First-principles data

Q: What does HSE06 hybrid DFT give for orthorhombic HfMo (space group No. 35) (remark: doubtful: it includes the strain energy of another functional's geometry)?
A: The formation energy is 0.18 eV/atom.

Q: What does DFT (PBEsol) give for tetragonal Ca₂SiTe₄ (space group No. 121) (remark: doubtful: the cell is unstable against strain in DFT)?
A: The elastic constant C11 is 25.03 GPa, the elastic constant C12 is 6.86 GPa, the elastic constant C13 is 5.19 GPa, the elastic constant C33 is 8.51 GPa and the elastic constant C44 is -3.73 GPa.